First-principles data

| Crystal | System | Functional | Remark | Result |
|---|---|---|---|---|
| Zn-site Ge with added H close to the a-HfO2/a-InGaZn4O7 interface | 1.7 Å into the amorphous InGaZn4O7 from interface 1 | HISS | one site in one model; not checked against measurements | passivation reaction energy referenced to H2 molecules, with the Fermi level at mid-gap of amorphous InGaZn4O7 (negative = exothermic) -2.11 eV |
| aluminum nitride (AlN) | Y–Zr complex (Y_{Al}–Zr_{Al}), in its lowest form at each charge | DD-r2SCAN | not checked against measurements | relaxation volume ΔV_rel of the -1 charge state, Fermi energy at the valence band edge 23.1 Å^3; Ω_rel for q = -1 with E_F at the conduction-band minimum 16.1 Å^3; sensitivity of the defect formation energy to biaxial tensile strain in the (001) plane, charge state -1, electron chemical potential at the VBM -784 meV/%; minimum ∂E_form/∂ε over orientations, uniaxial tension along [100] with lateral relaxation, charge state -1, Fermi level at E_v -290 meV/%; maximum strain derivative of the defect formation energy over orientations, uniaxial tension along [100], charge state -1, Fermi level at the VBM -274 meV/% |
| the reaction SiClN(C(CH3)(NCH3))(CH3)* → Me-amd* + SiCl* on Co/Si-terminated CoSi2(110) | Me-amd: N,N'-dimethylacetamidinate | RPBE//rev-vdW-DF2 | - | forward barrier E_a,fwd, referenced to the adsorbed reactant 0.24 eV |
| single Mo adatom on bare C54-TiSi2(001) | - | r2SCAN+rVV10 | probably depends on the cell's size; the program warned about an electronic state; the thin slab distorts; the surface is metastable, as it has a lower form | shortest distance to an Si atom at the transition state of the lowest-barrier hop 2.30 angstrom; adatom height at the transition state of the easiest hop, relative to the clean surface's outermost atom 1.62 angstrom; Bader charge at the transition state for the most favourable hop -0.26 e; magnitude of the adatom's Hirshfeld spin moment at the transition state of the lowest-barrier hop 0.69 μ_B |
| aqueous-phase rupture of the Ge–O linkage in Ge(OH)3-OSiH3, a cluster mimicking the oxide on SiGe, by the HF2⁻ anion | 1 further explicit water, etchant at 1 mol/L, associative path | r2SCAN-D4/SMD//B3LYP-D4 | this method missed its lab check; with so few waters the barrier may be far off | activation free energy at 25 °C (largest rise from the reactants or any earlier minimum) 14.6 kJ mol⁻¹; decadic logarithm of the Eyring–Polanyi rate per bond in s⁻¹ at 25 °C with etchant at 1 mol dm⁻³ 10.2 |
| a bilayer of GaSe-type Ga2SSe (Se-Ga-Ga-S from the bottom) on GaSe in AbbA CaaC stacking | sites lettered from the bottom, anions in capitals, strained to a common lattice | HSE06 on r2SCAN+rVV10 geometries | not checked against measurements | calculated energy gap 2.57 eV |
| clean (110)-oriented tungsten surface | one impact of a neutral 75 eV Ar atom, incident along the normal, on a line that passes 0.87 Å from W at the top and 0.84 Å from W 2.1 Å below the top, slab at 0 K | r2SCAN molecular dynamics | one trajectory, not a mean | final kinetic energy of the scattered Ar atom 25.17 eV; reflected Ar energy as a percentage of its incident energy 33.6 %; polar emission angle of reflected argon, measured from the target normal 26 deg; angle through which the reflected Ar projectile is deflected from its original direction 154 deg |
| a-Hf2Si2O5N2 | one H2 molecule, at one cell's lowest site, centred 2.59 Å from the nearest atom of the undisturbed glass, closest contact H to Hf 2.58 Å, at rest | r2SCAN+rVV10 | a learned potential made the glass | highest harmonic frequency of the guest (host atoms fixed) 4170 1/cm; 2nd highest harmonic eigenfrequency of the guest with the glass immobilised 690 1/cm; 3rd highest harmonic frequency of the guest (host atoms fixed) 350 1/cm; 4th highest harmonic eigenfrequency of the guest with the glass immobilised 340 1/cm; 5th highest harmonic eigenfrequency of the guest with the glass immobilised 250 1/cm; 6th highest harmonic eigenfrequency of the guest with the glass immobilised 190 1/cm |
| an extra V atom in amorphous Cu50Ta50 | relaxed from the largest voids, mean over sites | RPBE on r2SCAN geometries | not checked against measurements; a learned potential made the glass | solution energy with bulk vanadium as the reference state 0.85 eV; E_sol at the saddle point of the easiest hop, referenced to bulk V 1.85 eV |
| wet-etch step in which H3PO4 in water breaks the Mo-O bond of the MoO3 cluster model MoO2(OH)-OMoO2OH | 2 further explicit waters, etchant at 1 mol/L, a path on which the metal first binds the new group | ωB97M-V/SMD//B3LYP-D4 | this method missed its lab check; a lower path may exist; the metal has fewer neighbors than in many solids, so may react far more easily than its film; the metal may hold too few waters; ωB97M-V's barriers on metals are below measured ones; forms with a further bridge, which can be much lower, were left out | activation free energy at 25 °C (largest rise from the reactants or any earlier minimum) 34.6 kJ mol⁻¹; decadic logarithm of the Eyring–Polanyi rate per bond in s⁻¹ at 25 °C with etchant at 1 mol dm⁻³ 6.7 |
| bare Ru(0001) | band of the rock of CH3 bonded to N (the highest in wavenumber of 3 such; one mode per cell) at the reacting site before the step SiMe3* → SiMe2* + Me* (earlier: SiMe3(NMe2) dissociates at its bond to NMe2), 1.0 nm² cell | r2SCAN+rVV10 | not checked against measurements | out-of-plane IR intensity per cell 2.2 km/mol |
| dissociation of adsorbed SiH3CH3 into adsorbed CH3 and SiH3 on the Ni/Si-terminated NiSi(111) surface bearing 1.9 acetylacetonate (acac) per nm² | 1.54 nm² cell, acac: acetylacetonate | optB88-vdW//rev-vdW-DF2 | the same calculation in rev-vdW-DF2 missed its lab check on clean surfaces' barriers; the clean surface was searched harder than the layer; only an estimate, as no saddle converged; the clean surface's cell may differ in width; it binds differently on the clean surface | transition-state energy relative to that on the clean surface, both referenced to the gas phase 0.11 eV |
| H/Si(100)-(2×1) (1 H per dimer atom) + HF (2.5 nm⁻²) | recoil ejection of F from the surface, kick along the outward normal to the F atom, which has 1 F-Si bond to the surface and is outermost, 1.18 nm² cell at 0 K | RPBE on r2SCAN geometries | the same calculation in r2SCAN missed its lab check on differences between elements' cohesive energies | unrelaxed binding energy of F (cost of removal as a neutral atom, all atoms fixed) 6.30 eV |
| F-terminated bixbyite Y2O3(111) (fluorinated, 3.1 bridging F nm⁻²) with an additional 1.0 HF nm⁻² adsorbed | 1.94 nm² cell | r2SCAN+rVV10 | - | highest occupied energy level in the top half of the slab with respect to vacuum -5.89 eV; lowest unoccupied state in the upper half of the slab, referenced to the vacuum level -1.54 eV |
| (Mg, Ta) co-doped monoclinic HfO2 (P21/c) with 3.12% Mg and 6.25% Ta on the cation sites | stress-free, one quasi-random Hf29Ta2MgO64 cell | r2SCAN+rVV10 | - | CN_eff(O) 3.4; mean interatomic distance from O to its bonded neighbors 2.119 angstrom |
| surface step Zn(hfac)* → Zn* + hfac* on Cu(111) | hfac: hexafluoroacetylacetonate | harmonic transition-state theory on optB88-vdW//rev-vdW-DF2 | the same calculation in rev-vdW-DF2 missed its lab check on barriers; only an estimate, as no saddle converged | log10 of the forward rate constant in s⁻¹ at 200 °C 1.9; log10 of the forward rate constant in s⁻¹ at 300 °C 3.8; log10 of the forward rate constant in s⁻¹ at 400 °C 5.1; log10 of the backward rate constant in site⁻¹ s⁻¹ at 300 °C and unit coverages 9.5 |